First-principles data

crystal	theory	GB energy [J m-2]
Σ27(552) GB in Mo	HSE06 (VASP, on a learned potential's structure, coarse mesh)	2.541
a Σ13(510) grain boundary in Cu, second form	r2SCAN (VASP, on a learned potential's structure, cutoff ev: 450, mesh ang: 45)	1.064
GB in Ru with boundary plane (10-12)	LDA (VASP, on a learned potential's structure, mesh ang: 45)	1.08